| Crystal | System | Theory | Remark | E_T,vert(0→-1) − E_V(Al0.25Ga0.75N) [eV] | Relaxation energy after the vertical transition from charge 0 to -1 [eV] | E_T,vert(-1→0) − E_V(Al0.25Ga0.75N) [eV] | Relaxation energy after the vertical transition from charge -1 to 0 [eV] | Mass-weighted distortion ΔQ (0/-1) [amu^½ Å] |
|---|---|---|---|---|---|---|---|---|
| Al2O3/Al0.25Ga0.75N(0001) interface with a nearby aluminum vacancy | 0.8 Å into the Al0.25Ga0.75N from interface 1, the Ga face, (0001), of Al0.25Ga0.75N against Al2O3, at a site bonded to 3 N + 1 O | HSE06 | one site in one model; a metastable level; a broken-symmetry spin state; this method missed its lab check | 1.82 | 0.68 | 0.37 | 0.77 | 2.3 |
| V_N near the SiO2/Al0.25Ga0.75N interface on the polar faces of Al0.25Ga0.75N | 3.2 Å into the Al0.25Ga0.75N from interface 2, the N face, (000-1), of Al0.25Ga0.75N against SiO2, at a site bonded to 2 Al + 2 Ga | HSE06 | one site in one model; includes a wider rearrangement of the stack; not converged with the cell's size; this method missed its lab check; includes rebonding | 4.57 | 0.93 | 2.55 | 1.09 | 15.5 |